NiTaO4 (10-1) [No. 13] by r²SCAN => surface energy 1.40 J/m²
double perovskite Sr2FeSbO6 (012) [No. 14] by r2SCAN+U => surface energy 1.46 J/m²
Ag2BeSiS4 (032) [No. 7] by r2SCAN+rVV10 (remark: perhaps lowered by a distortion) => surface energy 0.48 J/m²
ordered SrHf0.25Ti0.75O3 (100) [No. 65] by r2SCAN+rVV10 => surface energy 1.43 J/m²
C15 ZrCo2 [Fd-3m], (311) surface by r²SCAN => surface energy 2.33 J/m²
ordered Zr0.75Ti0.25O2 (105) [No. 121] by r2SCAN+rVV10 => surface energy 1.69 J/m²
Ta2GaSb3 (110) [No. 115] by r²SCAN => surface energy 1.13 J/m²
LuFe4B (21-30) [No. 191] by r²SCAN => surface energy 2.40 J/m²
Cu2ZnSiTe4 (110) [No. 82] by r²SCAN (remark: may be polar) => surface energy 0.42 J/m²
CeIrAl4Si2 (101) [No. 123] by r²SCAN => surface energy 1.31 J/m²
TcCo2In4 (100) [No. 123] by r²SCAN => surface energy 1.19 J/m²
ZrW7 (100) [No. 123] by r2SCAN+rVV10 => surface energy 3.48 J/m²
Fe5Pt (100) [No. 65] by r²SCAN => surface energy 2.36 J/m²
MnFeGa [Pnma], (013) surface by r²SCAN => surface energy 1.82 J/m²
BaAg3Al5 (110) [No. 63] by r²SCAN (remark: perhaps lowered by a distortion) => surface energy 0.97 J/m²
YAlC (130) [No. 63] by r2SCAN+rVV10 => surface energy 1.53 J/m²
GaSn2Bi (11-20) [No. 160] by r2SCAN+rVV10 => surface energy 0.67 J/m²
Au2TeSe2 (101) [No. 12] by r2SCAN+rVV10 => surface energy 0.40 J/m²
ScHf2Ga3 (001) [No. 44] by r²SCAN => surface energy 1.30 J/m²
Ba3Ti3O8 (112) [No. 12] by r²SCAN => surface energy 0.87 J/m²
Na2Ga2GeS6 (011) [No. 43] by r2SCAN+rVV10 => surface energy 0.52 J/m²
Ta4BeAl (001) [No. 124] by r²SCAN => surface energy 2.96 J/m²
Ag2AsSe3 (101) [No. 2] by r²SCAN => surface energy 0.20 J/m²
SrBi4S7 (20-3) [No. 8] by r2SCAN+rVV10 => surface energy 0.53 J/m²